ωB97M-V//ωB97X-D3(BJ) predicts that the reactant complex of the gas-phase protolysis Rh(CH2CHCH2)3 + CH3C(O)OH → Rh(CH2CHCH2)2(CH3C(O)O) + CH3CHCH2 (singlet) (remark: not checked against measurements) has an enthalpy relative to the separated reactants at 298 K of -30.7 kJ/mol.
r2SCAN-D4//ωB97X-D3(BJ) gives the pre-reaction complex of the gas-phase protolysis AlH(CH3)2 + CH3CH2OH → AlH(CH3CH2O)(CH3) + CH4 (singlet) (remark: not checked against measurements) an enthalpy relative to the separated reactants at 298 K of -88.5 kJ/mol.